First-principles data

Compound & Space group & Theory & Result \\
\hline
CdHg₆SeTeS₅ & Cm, no. 8 & r2SCAN & theoretical band gap 0.00 eV \\
LaPdGeN & P4/nmm, no. 129 & r2SCAN+SOC & volume 17.6 Å³ per atom \\